DFT results

When GaSnIO6 (space group P312) is calculated with DFT-LDA, the calculated Eg is 0.7 eV.

We ran DFT (r2SCAN) on tI16-B2CO (pressure: 10 GPa) and found that its cell parameter a is 3.667 Å, its cell length c is 7.394 Å, its density is 3.315 g/cc, its mean nearest-neighbour (NN) spacing is 1.573 Å, its minimum first-shell distance around O is 1.634 Å and its longest center-to-vertex distance in the O coordination polyhedron is 1.634 Å.